Within ωB97M-V/SMD//B3LYP-D4, the Si(NH₂)₃-NHSiF₃ + H₃PO₄ reaction in water (Si–N bond breaking, silicon nitride cluster model) (plus 3 explicit H2O, etchant conc. 1 M, proceeding associatively on a path other than the lowest found) (remark: this method missed its lab check; ωB97M-V's Si-N barriers are far below those from measured etch rates) is found to have a Gibbs free energy of activation ΔG‡ at 25 °C for the greatest climb from the reactants or any previously reached minimum of 128.4 kJ mol⁻¹. Within HSE06 ΔSCF on r2SCAN geometries, a Ga atom (with a share of the trapped electrons; neighbours O at 1.87, 1.87 and 1.92 Å; nearest metal Zn at 2.33 Å; 3.32 Å from the defect) at interstitial H (charge -1; as a hydroxyl; nearest metals In at 2.6 Å, In at 2.6 Å, In at 3.2 Å, Ga at 3.3 Å and Zn at 3.7 Å) in amorphous mixed oxide of indium, gallium and zinc in the atomic proportions 3:1:1 (remark: not checked against measurements; a learned potential made the glass; metals trap two of the electrons, and in HSE06 such forms are almost never as stable as charge +1; without the cell's charged background, about 0.2 eV higher per unit of positive charge) is found to have a Ga 2p core-level binding energy shift relative to the Ga average in the defect-free film of -0.85 eV. orthorhombic antipolar HfO₂ (space group No. 61, Pbca) containing gadolinium on 12.5% and niobium on 12.5% of its cation sites (0 GPa, Hf₂₄Gd₄Nb₄O₆₄ quasirandom supercell, single configuration) was studied in r2SCAN+rVV10, where its ECN of O equals 3.3 and its mean interatomic distance from O to its bonded neighbors equals 2.131 angstrom. Within r2SCAN+rVV10, vacancy-compensated Y-doped Pca2₁ Hf₀.₅Zr₀.₅O₂, Y on 12.5% of cation sites and vacancies on 3.12% of O sites (0 GPa, Hf₁₄Zr₁₄Y₄O₆₂ quasirandom supercell, single configuration) (remark: not checked against measurements) is found to have a one third of the trace of the optical dielectric tensor of 4.73. the gas-phase ion-pair formation e⁻ + ZnMePh → ZnPh⁺ + CH3⁻ + e⁻ was studied in r2SCAN-D4//ωB97X-D3(BJ) (remark: not checked against measurements), where its thermochemical threshold at 0 K equals 10.24 eV. Within HSE06 on r2SCAN+rVV10 geometries, a free-standing (112) film of 4 cation layers cut from tetragonal (P42/nmc) Hf0.5Zr0.5O2 (indexed on a 3.6 × 3.6 × 5.2 Å cell, Hf and Zr in alternate planes, bare) (remark: not checked against measurements; the film left that phase as it relaxed, and what it became depends on the search) is found to have a slab energy in excess of the bulk crystal divided by the total area of both surfaces of 1.320 J/m^2, an energy measured from that of the bulk P21/c monoclinic structure of 880.4 meV per cation and an unsigned vacuum potential jump ΔV_vac between opposite faces of 0.00 eV. The band of the in-plane vibration of H bonded to three Co (mixed with the up-and-down vibration of H bonded to three Co; the highest in wavenumber of 4 such; 6 modes per cell) on Co(0001), with a full layer of H in fcc hollows (A_cell = 0.8 nm²) was studied in r2SCAN+rVV10 (remark: not checked against measurements), where its surface-normal component of the infrared intensity per cell equals 0.0 km/mol. Mg and V co-doped wurtzite AlN (16.7% and 8.33% of cation sites, respectively) (cell and ions relaxed to zero stress, one Al₃₆Mg₈V₄N₄₈ SQS cell, single ferroelectric domain) was studied in HSE06 hybrid DFT (remark: not checked against measurements), where its piezoelectric stress constant e33 equals 1.57 C/m², its piezoelectric stress constant e31 equals -0.52 C/m², its piezoelectric stress constant e15 equals -0.24 C/m² and its effective piezoelectric stress coefficient e31,f of a clamped film equals -1.10 C/m². the gas-phase ion-pair formation e⁻ + BCl(NEtMe) → B(NEtMe)⁺ + Cl⁻ + e⁻ was studied in B2GP-PLYP-D3(BJ)//ωB97X-D3(BJ) (remark: not checked against measurements), where its thermochemical threshold at 0 K equals 8.24 eV. Within HSE06 on r2SCAN+rVV10 geometries, tetragonal (P42/nmc) HfO2 with Sr on 3.12% of the cation sites and compensating vacancies on 1.56% of the O sites (clamped to the polar phase's (111) plane at +3% biaxial strain, in its own lowest orientation, one quasi-random Hf31SrO63 cell) (remark: not checked against measurements; the tetragonal cell is distorted, and is tetragonal only on average) is found to have a calculated Eg (counting any defect levels) of 5.81 eV. An In atom (neighbours O at 2.05, 2.14, 2.19, 2.20 and 2.54 Å; H at 1.86 Å; nearest metal In at 3.13 Å; 1.86 Å from the defect) at interstitial H (charge -1; as H on metal; nearest metals In at 1.9 Å, In at 1.9 Å, In at 2.7 Å, In at 2.7 Å and In at 3.4 Å) in In₂O₃ with an amorphous structure was studied in HSE06 ΔSCF on r2SCAN geometries (remark: not checked against measurements; a learned potential made the glass; usually not the lowest form at this charge; includes a lasting rearrangement of the glass; without the cell's charged background, about 0.2 eV higher per unit of positive charge), where its In 3d core-level binding energy shift relative to the In average in the defect-free film equals -0.45 eV. Within optB88-vdW//rev-vdW-DF2, the Si-terminated (210) surface of HfSi (indexed with b < c < a) with a layer of adsorbed C atoms (lateral cell area: 1.07 nm²) (remark: not checked against measurements; the surface itself rearranges) is found to have an integral formation energy per adsorbate at 0.9 nm⁻², CH₄(g)/H₂(g) references of 2.00 eV, an integral formation energy per adsorbate at 3.7 nm⁻², CH₄(g)/H₂(g) references of 1.94 eV, an integral formation energy per adsorbate at 5.6 nm⁻², CH₄(g)/H₂(g) references of 1.93 eV, an integral formation energy per adsorbate at 7.5 nm⁻², CH₄(g)/H₂(g) references of 1.97 eV, an integral formation energy per adsorbate at 8.4 nm⁻², CH₄(g)/H₂(g) references of 1.98 eV and an integral formation energy per adsorbate at 11.2 nm⁻², CH₄(g)/H₂(g) references of 2.08 eV. Within ωB97X-D3(BJ), gaseous NbI⁻ (sextet, anion of: niobium monoiodide) (remark: a ground state's spin is unsure) is found to have a zero point energy (ZPE) of 0.011 eV and a harmonic frequency ωe of 174 cm-1. Within rev-vdW-DF2, the reaction TiCp(NH)* → Ti(NH)* + (Cp)* on N/Ti-terminated TiN(100) (remark: this method missed its lab check) is found to have an activation energy from the adsorbed reactant of 2.04 eV. an isolated pair of neutral Se and Hf atoms (lowest electronic state found, classical scattering by the repulsive part of the potential, by centre-of-mass energy) was studied in scalar-relativistic MP2 (remark: not checked against measurements; less sure, as one determinant describes the pair poorly), where its momentum-transfer cross section at 100 eV equals 4.79 Å², its momentum-transfer cross section at 300 eV equals 3.05 Å² and its momentum-transfer cross section at 1000 eV equals 1.71 Å². Within r2SCAN+rVV10//rev-vdW-DF2, SiH₂F₂(ads) → SiHF₂(ads) + H(ads) on Si-terminated TaSi₂(10-12) (remark: the same calculation in rev-vdW-DF2 missed its lab check) is found to have an activation energy from the adsorbed reactant of 0.11 eV and an ETS relative to the gas-phase reactant of -0.84 eV.